First-principles data

[PBE] MgF2 in Imma, starting space group Imma: E − E_rutile = 94.14 meV per atom
[PET-OMat-S (machine-learned potential)] γ-MgH2 in Pbcn, started as Pca21: E − E_rutile = 2.12 meV per atom
[r2SCAN] fluorite-type CrO2 (remark: doubtful: it includes the strain energy of another functional's geometry): E − E_rutile = 246.5 meV per atom
[PBEsol] TiO2 in Pnma: E − E_rutile = 34.78 meV per atom
[LDA] pyrite-type GeO2: E − E_rutile = 189.9 meV per atom
[SevenNet-0 (machine-learned potential)] ZnF2 in Fm-3m: E − E_rutile = 123.2 meV per atom
[GFN1-xTB (tight binding)] RuO2 in Pa-3: E − E_rutile = 88.48 meV per atom